{"compound": "clean Al(111) single-crystal surface", "system": "ordered monolayer of the phosphonic acid C4H11O3P (R-PO(OH)2 → RPO3* + H2, R = butyl), Γ = 3.63 molecules nm⁻², 1/cell", "method": "r2SCAN+rVV10 on rev-vdW-DF2 geometries", "remark": "not checked against measurements", "work function of the uncoated surface [eV]": 4.17}
{"compound": "CuInP₂S₆-type monolayer of AgSbP₂S₆", "system": "PE phase, fully optimized cell", "method": "GGA-PBEsol", "remark": "not checked against measurements", "energy relative to the polar form [meV per 10-atom cell]": 1.29}
{"compound": "amorphous ternary oxide containing gallium and zinc in a mole ratio of 1 to 5", "system": "Ga atom (bonded to 4 O; 3.76 Å from the defect) at an O vacancy holding one H (charge +1; as H on metal; the missing O was bonded to 1 Ga and 3 Zn; nearest metals Ga at 1.8 Å, Zn at 2.1 Å, Zn at 2.6 Å, Zn at 2.8 Å and Ga at 3.2 Å)", "method": "LAK on r2SCAN geometries", "remark": "such values missed their lab check; a learned potential made the glass; the sign means little, as η is near 1", "quadrupole coupling C_Q of ⁷¹Ga [MHz]": 9.1}
{"compound": "Ni₂Si (dinickel silicide)", "space_group": "Pnma", "system": "Arᵢ, another low site, Ar takes a site of Si and pushes that atom out, Ar next to 10 Ni and 1 Si, host Si/Ni displaced off the lattice sites, 0.21 Å from the nearest ideal Si site", "method": "RPBE on rescaled r2SCAN geometries", "remark": "not checked against measurements; the whole cell distorts with the interstitial, so it may depend much on the cell's size; the small cell strains the interstitial, raising its energy", "relative energy (above r2SCAN's most stable site, which has Ar next to 9 Ni and 1 Si, host Si/Ni displaced off the lattice sites; without zero-point energy) [eV]": 0.03}
{"compound": "a regular As-As bond near the interface of Al2O3 on As-terminated GaAs(001)", "system": "1.0 Å into the GaAs from interface 1, the upper As-terminated (001) face of GaAs against Al2O3, total charge 0, reaction: As-As + NH3 → As-NH2 + H-As", "method": "HSE", "remark": "one path at one site in one model; the products have a lower arrangement; not checked against measurements", "reverse barrier [eV]": 0.11, "reaction energy (final less initial state) [eV]": 2.04}
{"compound": "bare m-WO₃(001) surface", "system": "etch step *W + *OH + HF(g) → *W-F + H2O(g) (HF turning OH into H2O; once the site has reacted with 1 HF), lateral cell area of 1.08 nm²", "method": "rev-vdW-DF2//r2SCAN+rVV10", "remark": "not checked against measurements; a better way to the gas may need less", "desorption energy of the gaseous product [eV]": 2.05}
{"compound": "aqueous-phase Si-N cleavage by HF + AcOH in SiF₃-N(SiH₃)₂ (SiN cluster model)", "system": "microsolvated by 3 additional H2O, c(preassociated etchant) = 1 mol/L, associative path", "method": "LC-ωPBE-D3(BJ)/SMD//B3LYP-D4", "remark": "this method missed its lab check; another of the molecules may react from a side branch more easily; ωB97M-V's Si-N barriers are far below those from measured etch rates", "Gibbs energy barrier at 25 °C (largest rise from the reactants or any minimum reached first) [kJ/mol]": 30.0, "log10 of the Eyring rate per bond in s⁻¹ (25 °C, 1 mol/L of preassociated etchant)": 7.5}
{"compound": "gaseous hexacarbonylmolybdenum (Mo(CO)6)", "system": "C atom (bonded to O and Mo; one of 6 alike), isolated-molecule calculation", "method": "all-electron r2SCAN ΔSCF on r2SCAN+rVV10 geometries", "remark": "its lab check passed, but lacked some of these elements", "core-level C 1s binding-energy shift (relative to C bonded to 4 H in gaseous CH4) [eV]": 2.52}